DFT results

r2SCAN gives Pd4Pt5Zn in P4/mmm a mean Bader charge (Pd) of 0.13 e, a mean Bader charge (Pt) of -0.24 e and a mean Bader charge (Zn) of 0.68 e.
HSE06 predicts that CsKPdBr4 in Pmmm has a calculated least direct gap of 2.63 eV and a calculated band gap with spin-orbit coupling of 2.54 eV.
HSE06 predicts that CaBeCl4 in I41/amd has a calculated least direct gap of 7.49 eV and a calculated band gap with spin-orbit coupling of 7.47 eV.
r2SCAN gives Aurivillius-phase SrBi2Ta2O9 in Cmc21 an elastic constant (C11) of 125 GPa, an elastic constant (C12) of 47.1 GPa, an elastic constant (C13) of 26.0 GPa, an elastic constant (C22) of 232 GPa, an elastic constant (C23) of 54.6 GPa and an elastic constant (C33) of 207 GPa.
r2SCAN predicts that Ti4GeC2 in Cmcm has a mean Bader charge (Ti) of 1.43 e, a mean Bader charge (Ge) of -1.61 e and a mean Bader charge (C) of -2.05 e.
r2SCAN predicts that Ag7Ga3 in C2/m has a unscreened plasma energy of free electrons of 6.99 eV, a least unscreened plasma energy over polarisations of 6.23 eV, a lowest plasmon of 9.50 eV, a plasmonic quality −ε1/ε2 at 633 nm of 1.7, a sunlight absorbed by an opaque piece of 18 % and a daylight through a 10 nm film of 28 %.
r2SCAN+rVV10 predicts that C12H12Br2CdN2O2 in P-1 has a calculated least direct gap of 2.90 eV.
r2SCAN predicts that Sc2Ni7 in P63/mmc has a shear modulus of 76.1 GPa, a Young's modulus of 199 GPa, a Poisson ratio of 0.31, a density of 7.24 g/cm³, a hydrostatic bulk modulus of 170 GPa and a universal anisotropy index of 0.12.
r2SCAN+rVV10 gives Fr3Rb5H8 in R-3m an electron mass (in the ab plane) of 0.47 m_e and an electron mass (along c) of 0.57 m_e.
r2SCAN+rVV10 predicts that SrCa8Bi6 in R-3 has an electron density of states mass of 1.8 m_e, an effective density of conduction states at 300 K of 6.2e+19 per cm³, a distance to the next conduction band of 0.08 eV, a hole mass of 0.39 m_e, a hole density of states mass of 0.73 m_e and an effective density of valence states at 300 K of 1.6e+19 per cm³.
r2SCAN gives Er2MnC4 in P-1 a net moment without 4f moments of 0.00 μB per formula unit.
r2SCAN gives ScNiPtZn in F-43m a states at the Fermi level per eV per atom of its element (Sc 3d) of 0.54, a states at the Fermi level per eV per atom of its element (Ni 3d) of 0.66, a states at the Fermi level per eV per atom of its element (Pt 5d) of 0.29 and a states at the Fermi level per eV per atom of its element (Zn 3d) of 0.008.